| formula | case | functional | remark | net spin moment [μB/atom] |
|---|---|---|---|---|
| VMoW2O8 | (010)-cut slab, about 10 Å thick (on the ordered crystal's own axes), with Se for the outermost O | PBEsol | doubtful | 0.00 |